{"formula": "ordered Al0.6Ga0.4P0.8Sb0.2", "sg": "Cm, #8", "xc": "PBEsol", "remark": "doubtful: it includes the strain energy of another functional's geometry", "energy of mixing from Ga5P4Sb and Al5P4Sb in the Imm2 structure [meV/atom]": 8.966}